Computed values

According to PET-MAD-S 1.6 (machine-learned potential), tetragonal AgAsFLa in P4/nmm, #129 has a formation energy from the elements of -2.1 eV atom⁻¹.
According to HSE06, InAl3BP5 in R3m (remark: doubtful: it includes the strain energy of another functional's geometry) has a formation energy from the elements of -0.4 eV atom⁻¹.
According to HSE06, Fr2NaLiS2 in P-4m2 has a formation energy from the elements of -1.1 eV atom⁻¹.
According to MACE-MPA-0 (machine-learned potential), KLiAgAs in R3m has a formation energy from the elements of -0.4 eV atom⁻¹.